First-principles data

[one-shot HSE06 on r²SCAN+rVV10 orbitals and geometries] free-standing Hf0.5Zr0.5O2 slab (parent phase: monoclinic P21/c, orientation: (111), cation layers: 5), alternating Hf and Zr planes, 2×1 supercell, clean surfaces (remark: this method missed its lab check; the k-mesh can miss a band edge): average bulk-referenced IP of the two surfaces = 8.00 eV